Mg2Si (Fm-3m) (+1.5% uniaxial strain along [001]) was studied in DFT-PBEsol, where its D_calc equals 1.997 g/cm^3, its average nearest-neighbor distance ⟨dNN⟩ equals 2.746 angstrom, its min. Mg–1NN distance equals 2.746 angstrom, its distance from magnesium to the furthest atom in its first coordination sphere equals 2.746 angstrom and its average strain perpendicular to the loading direction equals -0.248 %. As measured, unstrained Mg2Si (fluorite, Fm-3m) has a density of 1.95 g/cm³ (calculated from lattice constant).
Sr2PI (R-3m) was studied in DFT-PBEsol, where its D_calc equals 4.136 g/cm^3, its average nearest-neighbor distance ⟨dNN⟩ equals 3.117 angstrom, its cell parameter a equals 4.470 angstrom, its unit-cell parameter c equals 23.18 angstrom and its average of the 3 shortest interatomic distances from the Sr site equals 2.993 angstrom.
Within DFT-PBEsol, rocksalt ScN (Fm3̄m, no. 225) (+2.25% biaxial strain in the (001) plane) is found to have a D_calc of 4.251 g/cm^3, an average nearest-neighbor distance ⟨dNN⟩ of 2.209 angstrom, a min. N–1NN distance of 2.209 angstrom, a distance from nitrogen to the furthest atom in its first coordination sphere of 2.283 angstrom and an out-of-plane strain normal to (001) of -1.069 %. Experiment gives unstrained ScN (cubic, Fm-3m) a density of 4.21 g/cm³ (theoretical (fully dense) density).
ZnSO₄ (I4̄, no. 82) was studied in DFT-PBEsol, where its D_calc equals 2.948 g/cm^3, its average nearest-neighbor distance ⟨dNN⟩ equals 1.560 angstrom, its cell parameter a equals 4.927 angstrom, its unit-cell parameter c equals 7.493 angstrom and its average of the 4 shortest interatomic distances from the Zn site equals 1.939 angstrom. Experiment gives ZnSO4 (zinkosite, Pnma) a density of 3.883 g/cm³ (298 K).